DFT results

CuTi<sub>47</sub>Hf<sub>15</sub>Si [Pm]
functional: DFT (r2SCAN)
formation energy from the elements: 0.02 eV atom⁻¹

GdLiSi<sub>2</sub>N<sub>4</sub> [Pc]
functional: DFT (r2SCAN)
density: 4.99 g/cm^3
energy relative to competing phases: 29 meV/atom
cohesive energy (E<sub>coh</sub>): 5.67 eV atom⁻¹